[PBEsol] cubic BaAg4Sn (No. 216): density = 8.789 g/cm³, mean distance to the nearest neighbour = 2.998 Å, lattice constant a = 8.039 Å, mean distance from the Ba site to its 16 nearest neighbours = 3.371 Å
[r2SCAN+D3(BJ)] ZrSO (Pnma): density = 4.728 g/cm³, mean distance to the nearest neighbour = 2.240 Å, lattice constant a = 6.094 Å, lattice constant b = 3.637 Å, lattice constant c = 8.830 Å, mean distance from the O site to its 3 nearest neighbours = 2.078 Å [measured: ZrSO (cubic, P213): density = 4.87 g/cm³]
[r²SCAN] rhombohedral CrCdO2 (No. 166): density = 6.388 g/cm³, mean distance to the nearest neighbour = 2.076 Å, lattice constant a = 2.953 Å, lattice constant c = 20.27 Å, mean distance from the Cd site to its 2 nearest neighbours = 2.389 Å
[r²SCAN] tetragonal Y2Hf3ZrRh6 (No. 107): density = 10.73 g/cm³, mean distance to the nearest neighbour = 2.800 Å, lattice constant a = 4.597 Å, lattice constant c = 20.82 Å, mean distance from the Zr site to its 8 nearest neighbours = 2.789 Å
[PBEsol] trigonal HgCd3S3Te (No. 156): density = 5.813 g/cm³, mean distance to the nearest neighbour = 2.568 Å, lattice constant a = 4.249 Å, lattice constant c = 13.92 Å, mean distance from the Cd site to its 4 nearest neighbours = 2.622 Å
[r²SCAN] rhombohedral Co2Pt3 (No. 166): density = 16.86 g/cm³, mean distance to the nearest neighbour = 2.568 Å, lattice constant a = 2.707 Å, lattice constant c = 32.73 Å, mean distance from the Co site to its 12 nearest neighbours = 2.621 Å
[r²SCAN] orthorhombic BaFeCoP2 (No. 22): density = 5.916 g/cm³, mean distance to the nearest neighbour = 2.407 Å, lattice constant a = 5.292 Å, lattice constant b = 12.59 Å, lattice constant c = 15.88 Å
[r²SCAN] PbV2O6 (Pmma): density = 6.295 g/cm³, mean distance to the nearest neighbour = 1.910 Å, lattice constant a = 9.914 Å, lattice constant b = 3.653 Å, lattice constant c = 5.900 Å, mean distance from the V site to its 6 nearest neighbours = 1.865 Å [measured: PbV2O6 (Pnma): density = 5.88 g/cm³]
[r²SCAN] rhombohedral Cd4MgSTe4 (No. 160): density = 5.136 g/cm³, mean distance to the nearest neighbour = 2.738 Å, lattice constant a = 4.530 Å, lattice constant c = 55.48 Å, mean distance from the Mg site to its 4 nearest neighbours = 2.783 Å
[PBEsol] bcc elemental iron, biaxial ε_∥ = +1%, (110) plane: density = 8.485 g/cm³, mean distance to the nearest neighbour = 2.407 Å, shortest distance from Fe to its first shell of neighbours = 2.407 Å, longest distance from Fe to its first shell of neighbours = 2.436 Å, strain normal to the (110) plane = -0.762 % [measured: unstrained Fe (Im-3m): density = 7.897 g/cm³ (293 K, pure)]
[r²SCAN] BaPbTi2O6 (Cm): density = 6.972 g/cm³, mean distance to the nearest neighbour = 2.033 Å, lattice constant a = 5.725 Å, lattice constant b = 5.662 Å, lattice constant c = 7.881 Å, β of the conventional cell = 90.00 °
[r²SCAN] rhombohedral Ta2NbMo3 (No. 166): density = 11.85 g/cm³, mean distance to the nearest neighbour = 2.780 Å, lattice constant a = 5.244 Å, lattice constant c = 13.10 Å, mean distance from the Ta site to its 16 nearest neighbours = 3.130 Å
[r²SCAN] orthorhombic V5PtC2 (No. 71): density = 8.599 g/cm³, mean distance to the nearest neighbour = 2.162 Å, lattice constant a = 3.063 Å, lattice constant b = 5.447 Å, lattice constant c = 10.97 Å, mean distance from the Pt site to its 10 nearest neighbours = 2.682 Å
[r2SCAN+rVV10] ZrWSe2Te2 (P-3m1): density = 7.580 g/cm³, mean distance to the nearest neighbour = 2.726 Å, lattice constant a = 3.653 Å, lattice constant c = 13.05 Å, mean distance from the W site to its 6 nearest neighbours = 2.591 Å
[r²SCAN] rhombohedral Ga5Al3N4Sb4 (No. 160): density = 5.649 g/cm³, mean distance to the nearest neighbour = 2.368 Å, lattice constant a = 3.173 Å, lattice constant c = 98.38 Å, mean distance from the Sb site to its 4 nearest neighbours = 3.058 Å
[HSE06] monoclinic CaPb2O5 (No. 15): density = 7.145 g/cm³, mean distance to the nearest neighbour = 2.089 Å, lattice constant a = 7.154 Å, lattice constant b = 9.862 Å, lattice constant c = 7.715 Å, β of the conventional cell = 114.1 °